{"formula": "W2MoS6", "sg": "No. 156", "xc": "rVV10", "frequency of the lowest Γ-point optical mode (negative values denote imaginary frequencies) [cm⁻¹]": 20.84}